{"formula": "Zr12Ag2ZnGa", "sg": "Fm-3", "xc": "PET-MAD-S 1.6 (machine-learned potential)", "Voigt–Reuss–Hill shear modulus [GPa]": 36.42, "Young's modulus (Voigt–Reuss–Hill average) [GPa]": 96.63, "frequency of the highest optical mode at Γ in the computed cell [1/cm]": 198.2, "excess enthalpy over a mechanical mixture of Pm-3 Zr6AgGa and Pm-3 Zr6AgZn [meV per atom]": 0.701, "polycrystalline Poisson's ratio ν (Hill average)": 0.327, "longitudinal sound velocity vl (polycrystalline) [km s⁻¹]": 4.457}
{"formula": "Sc4HfZr3Ir4Co4", "sg": "P-43m", "xc": "PET-OMat-S (machine-learned potential)", "Voigt–Reuss–Hill shear modulus [GPa]": 61.35, "Young's modulus (Voigt–Reuss–Hill average) [GPa]": 161.9, "frequency of the highest optical mode at Γ in the computed cell [1/cm]": 288.1, "excess enthalpy over a mechanical mixture of F-43m ScHfIrCo and F-43m ScZrIrCo [meV per atom]": 0.274, "polycrystalline Poisson's ratio ν (Hill average)": 0.319, "longitudinal sound velocity vl (polycrystalline) [km s⁻¹]": 4.779}